First-principles data

compound  symmetry  system  theory  remark  result
2H-carborundum  P6_3mc  applied [11-20]–[1-100] shear of +1.2%  PBEsol  -  minimum optical phonon frequency ω_min at the Γ point (imaginary modes negative) 252.4 cm-1
CdHgZn2Te4  P-4m2  -  PBEsol  -  volume 31.0 Å³/atom
Ga3In2As4Sb  Imm2  -  HSE06  -  electron effective mass 0.03 m0
MgRuGa  Pmmm  +2.4% biaxial strain parallel to (100), zero out-of-plane strain  HISS  -  computed energy band gap 0.00 eV
BaAs2Te4  R-3m  -  HSE06  -  computed smallest valence-to-conduction band gap at the same k-point 0.670 eV
Cd3Mg2SeTe4  R3m  -  r2SCAN  without LO-TO splitting  highest phonon wavenumber at q = 0 (without LO–TO splitting) 279 cm-1
cadmium metatantalate  Imm2  -  GAM  -  minimum optical phonon frequency ω_min at the Γ point (imaginary modes negative) -132.9 cm-1
Co2Si3  P-3m1  -  r2SCAN  -  300 K lattice-scattering resistivity in the basal plane 24.70 μΩ cm; c-axis electron-phonon resistivity at 300 K 26.35 μΩ cm; electron-phonon mass enhancement parameter λ 0.211; electron MFP at 300 K 11.88 nm